Calculated properties

[DFT (LDA)] Ag2HfBr5I in I4mm (remark: doubtful: it includes the strain energy of another functional's geometry): heat of formation = -0.94 eV per atom